Simulation summary

FrAmI3 in Cmcm by r²SCAN+rVV10 -> magnetization 0.35 T
YSc3Ru2 in P4/mmm by DFT (r2SCAN) -> magnetization 0.017 T, degree of spin polarisation at the Fermi energy 6 %
Li2MnPtO6 in C2 by DFT (r2SCAN) -> magnetization 0.11 T, degree of spin polarisation at the Fermi energy 100 %
Y5InAl2 in I4/mcm by DFT (r2SCAN) -> magnetization 0.070 T, degree of spin polarisation at the Fermi energy 14 %
MnC4H4O4·4H2O in P-1 by r²SCAN+U+rVV10 -> magnetization 0.29 T
La2RhPtSi4 in Amm2 by DFT (r2SCAN) -> magnetization 0.054 T, degree of spin polarisation at the Fermi energy 15 %
YPd6O8 in Fm-3m by DFT (r2SCAN) -> magnetization 0.039 T, degree of spin polarisation at the Fermi energy -42 %
Ce3Ta2N6 in I4/mmm by DFT (r2SCAN) -> magnetization 0.22 T, degree of spin polarisation at the Fermi energy 59 %
La6AuIn5 in Immm by DFT (r2SCAN) -> magnetization 0.038 T, degree of spin polarisation at the Fermi energy 2 %
Ti4Sb2N in I4/mmm by DFT (r2SCAN) -> magnetization 0.034 T, degree of spin polarisation at the Fermi energy -4 %
Ta6FeGa2 in P-62m by DFT (r2SCAN) -> magnetization 0.026 T, degree of spin polarisation at the Fermi energy 2 %
Ni12GaSi3 in P4/mmm by DFT (r2SCAN) -> magnetization 0.11 T, degree of spin polarisation at the Fermi energy -75 %